{"compound": "single Ru adatom on Co-substituted Cu(100) (Co in 1/4 of the top layer)", "method": "transition-state theory on RPBE with PBEsol's prefactor", "remark": "not checked against measurements; the added element's arrangement is assumed; the prefactor is assumed, and may be tenfold off", "rate per path of exchange with a surface atom (25 °C) [s⁻¹]": 1400, "rate per path of exchange with a surface atom (100 °C) [s⁻¹]": 110000, "rate per path of exchange with a surface atom (250 °C) [s⁻¹]": 1.7e+07, "rate per path of exchange with a surface atom (400 °C) [s⁻¹]": 2.7e+08}
{"compound": "hydroxylated α-Al₂O₃(11̄02) (4.1 terminal OH/nm², 4.1 bridging OH/nm²)", "system": "O atom (bonded to C, and to Al of the surface) of intact adsorbed acetylacetone (enol), coverage 0.82 per nm²", "method": "PBEsol ΔSCF on r²SCAN+rVV10 geometries", "remark": "at best metastable, as a reacted form is lower", "core-level O 1s binding energy (from the vacuum level of the adsorbate-free surface, calibrated to one measured line) [eV]": 537.25, "core-level O 1s binding-energy shift (relative to the substrate's own line) [eV]": 1.39}
{"compound": "α-cristobalite SiO₂(101) surface with 4.9 single silanol groups per nm²", "system": "band of the bend of CH bonded to two C and Ru (the 3rd highest in wavenumber of 3 such; 5 modes per cell) at the reacting site before the step O-Ru(EtCp)* + N2H4 → O-Ru(NHNH2)* + EtCpH (earlier: Ru(EtCp)(dmpd) binds at O-H and loses dmpd as Hdmpd; dmpd = 2,4-dimethylpentadienyl), 1.6 nm² cell", "method": "rev-vdW-DF2", "remark": "such values missed their lab check in r2SCAN+rVV10", "harmonic wavenumber (intensity-weighted mean) [cm-1]": 827}
{"compound": "initially clean amorphous HfO₂ in which O is replaced by 2 Cl, 7.5 per square nanometre", "system": "recoil ejection of HfCl3 from the surface, kick along the outward normal to the group HfCl3 as a whole, which has 3 Hf-Cl bonds to the surface and whose Hf lies 1.39 Å below the highest atom, 1.19 nm² cell at 0 K", "method": "HSE06 on r²SCAN geometries", "remark": "not checked against measurements; a learned potential made the glass", "frozen-atom removal energy (to take neutral HfCl3 far away with every atom frozen) [eV]": 6.39}
{"compound": "HF-facilitated water attack on cluster-modeled SiO₂ (Si(OH)₂F-OSi(OH)₃) with Si-O bond rupture in an aqueous medium", "system": "3 further explicit waters, etchant at 1 mol/L, associative path", "method": "LC-ωPBE-D3(BJ)/SMD//B3LYP-D4", "remark": "this method missed its lab check", "Gibbs energy of the reactant complex relative to the separated reactants (25 °C) [kJ/mol]": 14.2, "Gibbs energy of the first transition state relative to the separated reactants (Si-O forms and H transfer, 25 °C) [kJ/mol]": 59.1, "Gibbs energy of the first intermediate relative to the separated reactants (adduct, 25 °C) [kJ/mol]": 45.3, "Gibbs energy of the second transition state relative to the separated reactants (H transfer, 25 °C) [kJ/mol]": 58.1, "Gibbs energy of the second intermediate relative to the separated reactants (adduct, 25 °C) [kJ/mol]": 54.6, "Gibbs energy of the third transition state relative to the separated reactants (Si-O breaks, 25 °C) [kJ/mol]": 62.0}
{"compound": "transition state of the first step in aqueous-phase In-O cleavage of the In₂O₃ model compound InCl₂(H₂O)-OIn(OH)₂(H₂O) by F⁻", "system": "3 further explicit waters, etchant at 1 mol/L, a path on which the metal first binds the new group; at this point: In-F forms", "method": "ωB97M-V/SMD//B3LYP-D4", "In-O Wiberg bond order (bond to the leaving group)": 0.34, "intrinsic atomic orbital charge on the central In [e]": 1.32, "intrinsic atomic orbital charge on the leaving O [e]": -0.90, "In-F Wiberg bond order (forming bond)": 0.09}
{"compound": "aqueous equilibrium [Ti(H₂O)₆]³⁺ + C₆H₅O₇³⁻ ⇌ [Ti(C₆H₆O₇)(OH)(H₂O)₂] + 3 H₂O", "system": "ligand, in any protonation state: citrate", "method": "PBE0-D3(BJ)/SMD//B3LYP-D4 with no outer waters", "remark": "the same calculation in ωB97M-V/SMD missed its lab check; the method's mean absolute error on like measurements is 10.0 log units", "log10 of the binding constant at 25 °C": 35.2}
{"compound": "sinoite (Si₂N₂O)", "system": "O on the N site, net spin 1 μB at charge 0 and 0 μB at charge -1, in a metastable form at charge -1", "method": "DD-r²SCAN", "remark": "one charge is never the lowest (negative U)", "transition level above valence band (0/-1) [eV]": 5.52, "transition level below conduction band (0/-1) [eV]": 2.52}
{"compound": "anatase TiO₂(001) hydroxylated to 4.7 terminal OH groups/nm²", "system": "N atom (in C6H18N3O3Ti; bonded to 2 C and Ti; one of 3 alike) of the adsorbed product of the step O-Ti(NMe2)3* + O3 → O-Ti(NMe2)2(NMeCH2-OOOH)* (earlier: Ti(NMe2)4 binds at O-H and loses NMe2 as HNMe2), coverage 0.78 per nm²", "method": "r²SCAN on r²SCAN+rVV10 geometries", "remark": "the real surface's full reconstruction is left out; the product may have lower forms", "Bader charge of N (ground state) [e]": -1.30, "Bader charge of N (with the core hole, counting its charge) [e]": -1.21, "adsorbate's gain of Bader electrons with the core hole (which overstates the charge transfer)": 0.15, "range of the initial-state N 1s shifts over the like atoms (highest less lowest) [eV]": 0.20}
{"compound": "Si₃N₄(0001) (β phase, NH₂: 6.0 nm⁻², NH: 6.0 nm⁻²)", "system": "Si atom (in C2H7NSi; bonded to H and N, and to N of the surface) of the adsorbed product of the step N-SiH(NMe2)2* + H → N-SiH(NMe2)* + HNMe2 (earlier: SiH(NMe2)3 binds at N-H and loses NMe2 as HNMe2), coverage 0.67 per nm²", "method": "r²SCAN ΔSCF on r²SCAN+rVV10 geometries", "remark": "not checked against measurements; the product may have lower forms", "core-level Si 2p3/2 binding-energy shift (relative to Si bonded to H and 3 N in gaseous SiH(NMe2)3) [eV]": -1.48, "initial-state part of the Si 2p3/2 shift (relative to Si bonded to H and 3 N in gaseous SiH(NMe2)3) [eV]": -0.16, "final-state (screening) part of the Si 2p3/2 shift (relative to Si bonded to H and 3 N in gaseous SiH(NMe2)3) [eV]": -1.32}
{"compound": "a-SiO₂/ML-MoS₂", "system": "Si atom (bonded to 3 O at 1.61 to 1.63 Å and 1 Si at 2.42 Å; 1.4 Å from the defect's centre; 3.5 Å into the amorphous SiO2 from the interface) at an O vacancy (charge 0; 2.7 Å into the amorphous SiO2 from the interface) in a stack", "method": "r²SCAN ΔSCF on HSE06+D3(BJ) geometries", "remark": "atoms' shifts narrowly missed their lab check; one small model of the interface; the frozen core made Si's shifts 12% too large in test molecules", "core-level Si 2p binding-energy shift (relative to the mean line inside the amorphous SiO2 without the defect) [eV]": -0.66}
{"compound": "Ga vacancy near the SiO₂ interface on both polar faces of GaN", "system": "3.3 Å into the GaN from interface 1, the Ga face, (0001), of GaN against SiO2, at a site bonded to 4 N", "method": "DFT-HSE06", "remark": "one site in one model; not converged with the cell's size; this method missed its lab check", "transition level above valence band of GaN (-1/-2) [eV]": 1.66, "transition level below conduction band of GaN (-1/-2) [eV]": 1.55, "transition level above valence band of amorphous SiO2 (-1/-2) [eV]": 2.68, "transition level below conduction band of amorphous SiO2 (-1/-2) [eV]": 4.79, "transition level above valence band of GaN (-2/-3) [eV]": 2.19, "transition level below conduction band of GaN (-2/-3) [eV]": 1.02}
{"compound": "otherwise clean AlAs(110)", "system": "reaction SH* → S* + H* (decomposition of an adsorbed fragment; the group's H moves to a surface As atom that is three or more bonds from its site, and its S atom bonds to a surface Al atom that is two bonds from its site) at two bonded surface atoms (Al-SH and As-H), 1.36 nm² cell", "method": "r²SCAN+rVV10", "remark": "not checked against measurements", "reaction energy (to the product, at the best site found) [eV]": 0.56}
{"compound": "wurtzite AlN", "space_group": "#186", "system": "substitutional Y impurity at the Al site neighboring a missing Al atom, charge 0, spin 3/2, about Cs symmetry", "method": "PBEsol on HSE06 geometries", "net spin on all the Al atoms [electrons]": 0.07, "net spin on all the N atoms [electrons]": 2.93, "net spin on all the Y atoms [electrons]": 0.01}
{"compound": "amorphous InGaZnO_x (In/Ga/Zn molar ratio 2/3/1)", "system": "O atom (bonded to 1 In and 2 Zn; 3.05 Å from the defect) at an O vacancy holding one H (charge +1; as H on metal; the missing O was bonded to 1 In, 1 Ga and 2 Zn; nearest metals Zn at 1.9 Å, Zn at 2.0 Å, Ga at 2.1 Å, In at 2.4 Å and In at 3.3 Å)", "method": "DFT-r2SCAN", "remark": "such values missed their lab check; a learned potential made the glass", "quadrupole coupling C_Q of ¹⁷O [MHz]": 4.70, "field-gradient asymmetry η": 0.71}
{"compound": "ligand-exchange intermediate for Ti(CH₃)Cl₃(g) + AlH(CH₃)₂(g) → TiH(CH₃)Cl₂(g) + Al(CH₃)₂Cl(g)", "system": "singlet, with both the old and the new bonds", "method": "r²SCAN-D4//ωB97X-D3(BJ)", "remark": "not checked against measurements", "enthalpy at 298 K relative to the separated reactants [kJ/mol]": -88.4}